## orthorhombic Ga$_{2}$AlSb$_{3}$ (Imm2)
PBEsol results
formation energy per atom: -0.11 eV/atom

## zinc-blende ScN (F-43m)
r2SCAN results
formation energy per atom: -1.85 eV/atom
experiment: ScN (Fm-3m): formation enthalpy = -75 kcal/mol (298 K)

## Mg3Cd3Zn6Se8S4 (Cm)
PBEsol results
formation energy per atom: -0.80 eV/atom

## monoclinic Ge$_{3}$STe$_{2}$ (Cm)
AM05 results
remark: doubtful: it includes the strain energy of another functional's geometry
formation energy per atom: -0.11 eV/atom

## Sn4S5Se2Te (Cm)
PET-MAD-S 1.6 (machine-learned potential) results
formation energy per atom: -0.42 eV/atom

## trigonal ordered Sn$_{0.375}$Si$_{0.125}$Ge$_{0.5}$ (P3m1)
SCAN results
remark: doubtful: it includes the strain energy of another functional's geometry
formation energy per atom: 0.13 eV/atom

## rhombohedral NaBiTi$_{2}$O$_{6}$ (R3)
MACE-MPA-0 (machine-learned potential) results
formation energy per atom: -2.58 eV/atom

## monoclinic Na$_{2}$CoAlO$_{4}$ (C2/m)
PBE results
formation energy per atom: -1.91 eV/atom

## trigonal SiH (P-3m1)
PET-OMat-S (machine-learned potential) results
remark: doubtful: it includes the strain energy of another functional's geometry
formation energy per atom: 0.03 eV/atom

## trigonal Al$_{2}$GaB$_{3}$N$_{3}$P$_{3}$ (P31m)
PET-OMat-S+D3(BJ) (machine-learned potential) results
formation energy per atom: -0.72 eV/atom

## orthorhombic WRuO$_{4}$ (Cmmm)
MS2 results
formation energy per atom: -1.55 eV/atom

## PdTa$_{2}$S$_{3}$Se$_{3}$, nanosheet
AM05 results
remark: doubtful: it includes the strain energy of another functional's geometry
formation energy per atom: -0.76 eV/atom

## δ-GaSe (P63mc)
MACE-MPA-0+D3(BJ) (machine-learned potential) results
formation energy per atom: -0.60 eV/atom
experiment: GaSe (phase not stated): formation enthalpy = -161.2 kJ/mol, or -0.8354 eV/atom

## orthorhombic CaPtGa (Pnma)
PBEsol results
formation energy per atom: -0.91 eV/atom

## monoclinic InAlS$_{2}$O (C2)
RPBE+D3 results
remark: doubtful: it includes the strain energy of another functional's geometry
formation energy per atom: -1.19 eV/atom

## D03 Fe$_{3}$Ga (Fm-3m)
LDA results
remark: doubtful: it includes the strain energy of another functional's geometry
formation energy per atom: -0.13 eV/atom